We ran GFN1-xTB (tight binding) on Co₂NiSi₆ (Cmcm) and found that its energy relative to the I4/mmm order is -1.744 meV/atom. We ran LDA on FeNi₂ (Cmcm) (remark: doubtful: it includes the strain energy of another functional's geometry) and found that its energy relative to the I4/mmm order is -11.22 meV/atom.